DFT results

trigonal AgAlSe2 (silver aluminum diselenide) (space group P3m1), (11-20) surface, 5.6 Å slab by optB88-vdW → E_vac − E_VBM 5.77 eV
monoclinic ordered CuTe0.5Se1.5(010) (space group Cc), 17.1 Å slab by r2SCAN → E_vac − E_VBM 4.85 eV
α-lithium azide(010), 6.6 Å slab by PBEsol+D3(BJ) → E_vac − E_VBM 5.92 eV
monoclinic TlKO(010) (space group C2/m), 5.4 Å slab by PBEsol → E_vac − E_VBM 3.25 eV
monoclinic Bi3SbSe6(010) (space group P21/m), 8.2 Å slab by HSE12s → E_vac − E_VBM 5.71 eV
trigonal ZnCd2MgSe4(11-20) (space group P3m1), 10.5 Å slab by vdW-DF3-opt1 → E_vac − E_VBM 5.96 eV
orthorhombic CaBaSi(010) (space group Pnma), 10.0 Å slab by rMS-RPBEl → E_vac − E_VBM 2.40 eV
tetragonal V2InYO8(100) (space group I-4m2), 3.5 Å slab by PBEsol → E_vac − E_VBM 7.26 eV
trigonal BiCdCsBr6(11-20) (space group P312), 3.6 Å slab by r2SCAN → E_vac − E_VBM 6.74 eV
monoclinic AuAgK2S2(100) (space group C2/m), 12.1 Å slab by r2SCAN → E_vac − E_VBM 4.25 eV
Mg2SeI2, 2D form by r2SCAN+D3(BJ)-ATM → E_vac − E_VBM 6.45 eV
orthorhombic CuFrO(100) (space group Cmcm), 15.2 Å slab by r2SCAN → E_vac − E_VBM 2.21 eV